Simulation summary

| compound | method | resistivity at 300 K [μΩ cm] | expt. |
|---|---|---|---|
| white tin (tin) | r²SCAN | 10.9 | resistivity 12 μΩ cm (metallic) |